Calculated properties

Tl4Ga4S6TeSe (Cm) by DFT (PBEsol) -> enthalpy of mixing ΔH_mix from the Pm end members Tl2Ga2S3Te and Tl2Ga2S3Se 2.364 meV atom⁻¹